{"formula": "Pt2ZnGe3", "sg": "Pn-3m", "xc": "PBEsol", "energy of formation [eV/atom]": -0.4}
{"formula": "ordered BiI0.5Br0.5", "sg": "C2/m", "xc": "r2SCAN+rVV10", "energy of formation [eV/atom]": -0.4}
{"formula": "CsTaWO6", "sg": "Cm", "xc": "r²SCAN", "energy of formation [eV/atom]": -2.6}
{"formula": "TlCu2TaS4", "sg": "Ama2", "xc": "r2SCAN+rVV10", "energy of formation [eV/atom]": -0.7}
{"formula": "α-LuAlB4", "xc": "r²SCAN", "energy of formation [eV/atom]": -0.5}
{"formula": "LaFeN2", "sg": "P3121", "xc": "r²SCAN", "energy of formation [eV/atom]": -1.0}
{"formula": "germanium(II) sulfide (GeS)", "sg": "Cmcm", "xc": "r2SCAN+rVV10", "energy of formation [eV/atom]": -0.3, "experiment": "GeS (Pnma): formation enthalpy = -69 kJ/mol, or -0.358 eV/atom (298 K)"}
{"formula": "NbSBr", "sg": "R3m", "xc": "r2SCAN+D4", "energy of formation [eV/atom]": -1.2}
{"formula": "CsTi2OTe2", "sg": "P4/mmm", "xc": "r2SCAN+rVV10", "energy of formation [eV/atom]": -1.7}
{"formula": "AgIn2AsSe2", "sg": "R3m", "xc": "r2SCAN+rVV10", "energy of formation [eV/atom]": -0.3}
{"formula": "In2HfBr6", "sg": "P-3", "xc": "r2SCAN+rVV10", "energy of formation [eV/atom]": -1.2}
{"formula": "Ti2AuIn", "sg": "I4/mmm", "case": "NM calculation", "xc": "r²SCAN", "energy of formation [eV/atom]": -0.3}